First-principles data

Compound; Theory; Remark; Result
C–O bond scission in cyclo[CH(O)CHCHCHCH]* to give C5H5* and O* on Ru(101̄5); harmonic transition-state theory on optB88-vdW//rev-vdW-DF2; the same calculation in rev-vdW-DF2 missed its lab check on barriers; "log10 of the forward rate constant in s⁻¹ (200 °C) 11.0; log10 of the forward rate constant in s⁻¹ (300 °C) 11.3; log10 of the forward rate constant in s⁻¹ (400 °C) 11.6; log10 of the backward rate constant in s⁻¹ (300 °C, per site at unit coverages) -1.9"
reaction CH₃C(CH₂)CH₂* + O* → CH₃C(CH)CH₂* + OH* on the Mo(110) surface; harmonic transition-state theory on r²SCAN+rVV10//rev-vdW-DF2; the same calculation in rev-vdW-DF2 missed its lab check on barriers; "log10 of the forward rate constant in s⁻¹ (200 °C, per site at unit coverages) -1.0; log10 of the forward rate constant in s⁻¹ (300 °C, per site at unit coverages) 1.5; log10 of the forward rate constant in s⁻¹ (400 °C, per site at unit coverages) 3.2; log10 of the backward rate constant in s⁻¹ (300 °C, per site at unit coverages) 8.0"
the reaction CNH* → NH* + C* on Rh(111); harmonic transition-state theory on optB88-vdW//rev-vdW-DF2; the same calculation in rev-vdW-DF2 missed its lab check on barriers; "log10 of the forward rate constant in s⁻¹ (200 °C) -4.6; log10 of the forward rate constant in s⁻¹ (300 °C) -1.8; log10 of the forward rate constant in s⁻¹ (400 °C) 0.2; log10 of the backward rate constant in s⁻¹ (300 °C, per site at unit coverages) -2.4"
C–O bond scission in cyclo[CH(O)CHCHCHCH]* to give C5H5* and O* on Ir(211); harmonic transition-state theory on RPBE//rev-vdW-DF2; -; "log10 of the forward rate constant in s⁻¹ (200 °C) -1.6; log10 of the forward rate constant in s⁻¹ (300 °C) 1.0; log10 of the forward rate constant in s⁻¹ (400 °C) 2.8; log10 of the backward rate constant in s⁻¹ (300 °C, per site at unit coverages) -7.8"